First-principles data

1. clean p(2×2)-reconstructed Si<sub>0.5</sub>Ge<sub>0.5</sub>(100) surface with asymmetric dimers, reaction PH2(tBu) → PH2* + tBu* (PH2(tBu) = (tert-butyl)phosphine), 1.22 nm² surface unit cell, gas-phase pressure of 10 Pa: transition-state theory on HSE06-D3(BJ)//r2SCAN+rVV10 (remark: r2SCAN+rVV10 missed its lab check on sticking probabilities; a by-product's leaving isn't counted; a lower path may exist; one random arrangement of the alloy; with estimated vibrations) common logarithm of the net per-site reaction rate in s⁻¹ at 150 °C, competition from other reactions ignored -21.5, common logarithm of the net per-site reaction rate in s⁻¹ at 250 °C, competition from other reactions ignored -15.0, common logarithm of the net per-site reaction rate in s⁻¹ at 350 °C, competition from other reactions ignored -10.5, common logarithm of the net per-site reaction rate in s⁻¹ at 450 °C, competition from other reactions ignored -7.6
2. wurtzite GaN co-doped with Ca (4.17% of cation sites) and Ti (4.17% of cation sites), 0 GPa, Ga<sub>44</sub>Ca<sub>2</sub>Ti<sub>2</sub>N<sub>48</sub> quasirandom supercell, single configuration, one polar domain: r2SCAN+rVV10 (remark: not checked against measurements) second-order elastic constant C11 333 GPa, second-order elastic constant C12 136 GPa, second-order elastic constant C13 106 GPa, second-order elastic constant C33 354 GPa, second-order elastic constant C44 88 GPa
3. HfSiO4 (space group I41/amd), vacancy of Hf, charge -4: r²SCAN (remark: such values missed their lab check, which had only other elements; the frozen core may make Hf's shifts 10 to 20% too large) ΔE<sub>B</sub>(Hf 4f) relative to the perfect crystal (initial state, mean of 4 atoms 3.5 Å from the defect centre) -1.55 eV
4. SiClI* decomposition to SiI* + Cl* on the Si termination of C49-TiSi<sub>2</sub>(021) in the a < c < b cell setting: optB88-vdW//rev-vdW-DF2 (remark: the same calculation in rev-vdW-DF2 missed its lab check; the saddle has no imaginary mode on a rigid slab; the surface itself rearranges) activation energy from the adsorbed reactant 0.21 eV
5. exchange reaction MoO<sub>2</sub>Cl<sub>2</sub>(g) + AlH(CH<sub>3</sub>)<sub>2</sub>(g) → MoH(O)<sub>2</sub>Cl(g) + Al(CH<sub>3</sub>)<sub>2</sub>Cl(g): CCSD(T)//ωB97X-D3(BJ) (remark: not checked against measurements; the saddle lies below the separated products; its basis overbinds saddles with such heavy atoms, so the barrier is probably too low) H(TS) − H(separated reactants) at 298 K on the singlet (S = 0) surface -78.8 kJ mol⁻¹
6. Ti(CH3)Cp adsorbed on N/Ti-terminated TiN(100): r2SCAN+rVV10//rev-vdW-DF2 (remark: the same calculation in rev-vdW-DF2 missed its lab check) formation energy E<sub>f</sub> with respect to solid titanium and gaseous CH<sub>4</sub> and H<sub>2</sub> 5.08 eV
7. Si-O bond breaking by OH⁻(aq) in SiO<sub>2</sub> modeled as a SiF<sub>3</sub>-OSi(OH)F<sub>2</sub> cluster, 3 additional explicit H₂O, etchant at 1 mol L⁻¹, associative reaction path: r2SCAN-D4/SMD//B3LYP-D4 (remark: this method missed its lab check) Gibbs energy of the fourth transition state relative to the separated reactants (Si-O breaks and 3 H transfers, 25 °C) -47.6 kJ/mol, free energy of the product complex with respect to the isolated reactants at 25 °C -92.7 kJ mol⁻¹
8. GaAs, interstitial H, charge 0, spin 1/2, about C3v symmetry, nucleus: H with 1 Ga at 1.68 Å and 1 As at 1.71 Å, part of the defect, 1.71 Å from the atom with the most spin: PBEsol on HSE06 geometries (remark: this charge is never the stable one) isotropic hyperfine constant a of the ¹H nucleus 27.0 MHz, axial component b of the ¹H hyperfine tensor (with A∥ = a + 2b) 12.1 MHz, net spin within the atom's Voronoi cell 0.114 electrons
9. clean RuAl(110) slab, C atom (bonded to 3 H and Si; one of 2 alike) of intact adsorbed SiMe2(NMe2)2, 1.00 nm⁻² coverage: PBEsol ΔSCF on r2SCAN+rVV10 geometries (remark: its lab check passed, but had no case like this; the hole is probably overscreened in this small cell) E<sub>B</sub>(C 1s) (E<sub>F</sub> = 0, calibrated to one experimental line) 284.50 eV
10. bare Ru(0001), reaction SiMe2(NMe2)2 → C6H17N2Si* + H* (by C-H scission; SiMe2(NMe2)2 = bis(dimethylamino)dimethylsilane), 1.01 nm² cell: r2SCAN+rVV10 (remark: this method missed its lab check on barriers) activation barrier relative to the adsorbed state 0.23 eV, transition-state energy referenced to the reactants at infinite separation -1.84 eV
11. LiPt (space group P-6m2): r2SCAN+SOC + Boltzmann transport (remark: the same calculation in r2SCAN missed its lab check) a-axis phonon-limited resistivity at 373 K 5.42 micro-ohm cm, ρ<sub>c</sub>(373 K), phonon-limited 18.1 micro-ohm cm, orientationally averaged phonon-limited resistivity at 373 K 7.07 micro-ohm cm
12. reaction CH4* → CH3* + H* on Al-terminated θ-CuAl2(001) precovered with 8.2 CH3 per nm², surface cell area 1.46 nm²: rev-vdW-DF2 (remark: this method missed its lab check on clean surfaces' barriers; the surface itself rearranges) activation energy from the adsorbed reactant 2.51 eV, E<sub>a</sub>,app (from the gas-phase reactant) 2.38 eV, ΔE<sub>a</sub>,app (covered − clean), with gas-phase reference states 1.07 eV
13. uncovered (111) face of aluminum, C atom (bonded to 2 H, C and S) of intact adsorbed EtSH, 0.91 nm⁻² coverage: RPBE ΔSCF on r2SCAN+rVV10 geometries (remark: its lab check passed, but had no case like this) E<sub>B</sub>(C 1s) (E<sub>F</sub> = 0, calibrated to one experimental line) 285.81 eV
14. amorphous Ga-Zn-O with Ga:Zn = 1:2, Zn atom (neighbours O at 1.91, 1.99, 1.99 and 2.03 Å; nearest metal Zn at 2.78 Å; 2.46 Å from the defect) at interstitial H (charge +1; as a hydroxyl; nearest metals Zn at 2.5 Å, Zn at 2.5 Å, Zn at 2.5 Å, Zn at 2.9 Å and Ga at 2.9 Å): r²SCAN (remark: such values missed their lab check; a learned potential made the glass) ⁶⁷Zn quadrupole coupling C_Q (eQV_zz/h) -19.7 MHz, EFG asymmetry parameter η 0.48
15. amorphous InGaZnO<sub>4</sub> surface bearing 6.9 OH per square nanometre, etch step HF(g) → F (on 1 Ga) + H (on 1 O) (HF splitting its H-F bond, starting over Ga and O), 1.16 nm² surface cell: r2SCAN+rVV10 (remark: not checked against measurements; one patch of a glass that a learned potential made; the surface is metastable, as it has a lower form) E<sub>a</sub> from the adsorbed state 0.27 eV, energy of the TS referenced to the separated reactants -0.55 eV, activation barrier in the reverse direction 0.42 eV
16. gas-phase reaction Ru(tmm)(CO)2 + SiH3NHSiH3 → RuH(N(SiH3)2)(tmm)(CO)2, second reactant: a molecular model of an imide bridge; surface modeled: silicon nitride; tmm: trimethylenemethane: ωB97M-V//ωB97X-D3(BJ) (remark: not checked against measurements; the pair has a much lower bound form, so the molecule may stay on the site instead; a species has a lower, rearranged form; a species is a high-lying triplet, not what would really form) 298 K reaction enthalpy 156.5 kJ mol⁻¹, reaction Gibbs energy Δ<sub>r</sub>G at 100 °C and 1 bar 217.0 kJ mol⁻¹, reaction Gibbs energy Δ<sub>r</sub>G at 200 °C and 1 bar 232.8 kJ mol⁻¹, reaction Gibbs energy Δ<sub>r</sub>G at 300 °C and 1 bar 248.2 kJ mol⁻¹, reaction Gibbs energy Δ<sub>r</sub>G at 400 °C and 1 bar 263.3 kJ mol⁻¹
17. a-SiO<sub>2</sub> slab with 4.1 surface OH per nm², reaction [C2H3O2]* + Ru(dmbd)(CO)3 → [C2H3O2]Ru(dmbd)(CO)2* + CO (Ru(dmbd)(CO)3 = tricarbonyl(2,3-dimethylbutadiene)ruthenium) at a full inhibitor layer of acetic acid (bound by AcOH + OH* → C2H3O2* + H2O; 3.4 per nm²), less one molecule per cell,, 1.45 nm² surface unit cell, gas-phase pressure of 10 Pa: transition-state theory on HSE06-D3(BJ)//r2SCAN+rVV10 (remark: not checked against measurements; one patch of a glass that a learned potential made; the slab has a lower form; with estimated vibrations) E<sub>a</sub> for desorption of the gaseous product (Arrhenius, 250 °C) 0.18 eV, log10 of the first-order rate constant for desorption of the gaseous product in s⁻¹ at 250 °C 11.1
18. gas-phase reaction TiCl3(OEt) → TiCl3(OH) + C2H4: ωB97M(2)//PBE0-D3(BJ) (remark: not checked against measurements) ΔH‡_298K for a single step 223.0 kJ mol⁻¹
19. amorphous In-Ga-O with In:Ga = 1:1, Ga atom (with a share of the trapped electrons; neighbours O at 1.87, 1.87 and 1.96 Å; nearest metal Ga at 2.50 Å; 1.51 Å from the defect) at an O vacancy (charge 0; the missing O was bonded to 3 Ga; nearest metals Ga at 1.5 Å, Ga at 1.7 Å, Ga at 2.5 Å, In at 3.0 Å and Ga at 3.3 Å): r²SCAN (remark: not checked against measurements; a learned potential made the glass; with the core hole its sign may differ) initial-state Ga 1s binding energy relative to the average for gallium in the defect-free film 0.03 eV, initial-state Ga 1s core-level binding energy shift relative to the same atom in the defect-free structure 0.04 eV
20. single gas-phase pair of neutral Ca and Re atoms, lowest-energy state found, with respect to the isolated atoms: scalar-relativistic LDA (remark: not checked against measurements; lacks spin-orbit coupling, which matters here) interatomic potential energy U(r) at r = 1 Å 134.9 eV, interatomic potential energy U(r) at r = 1.1 Å 83.83 eV, interatomic potential energy U(r) at r = 1.2 Å 52.42 eV, interatomic potential energy U(r) at r = 1.3 Å 32.21 eV, interatomic potential energy U(r) at r = 1.4 Å 19.07 eV, interatomic potential energy U(r) at r = 1.5 Å 10.82 eV
21. SiF<sub>2</sub>I<sub>2</sub>* on Si-terminated NiSi<sub>2</sub>(111): rev-vdW-DF2 (remark: this method missed its lab check) energy of adsorption (negative = exothermic) -0.49 eV, ΔE<sub>form</sub> (ref. HF(g), SiH<sub>4</sub>(g), HI(g), H<sub>2</sub>(g)) -4.25 eV
22. CH<sub>3</sub> on unpassivated, bare Mo(110), undissociated, 0.89 molecules/nm²: RPBE shortest interfacial C-Mo bond, adsorbate C to substrate Mo 2.31 Å
23. gas-phase reaction [Al(SH)3]2 → 2 Al(SH)3: a collision-limit estimate on PBE0-D3(BJ) (remark: not checked against measurements) log10 of the upper limit to the high-pressure-limit rate constant (s⁻¹) at 200 °C 2.0, log10 of the upper limit to the high-pressure-limit rate constant (s⁻¹) at 300 °C 5.0, log10 of the upper limit to the high-pressure-limit rate constant (s⁻¹) at 400 °C 7.1
24. intermediate of the gas-phase oxidative addition Ru(chd)(CO)2 + HCl → RuH(chd)Cl(CO)2, singlet, with both the old and the new bonds; chd: 1,3-cyclohexadiene: PBE0-D3(BJ)//ωB97X-D3(BJ) (remark: not checked against measurements) ΔH(298 K) relative to separated reactants -33.4 kJ mol⁻¹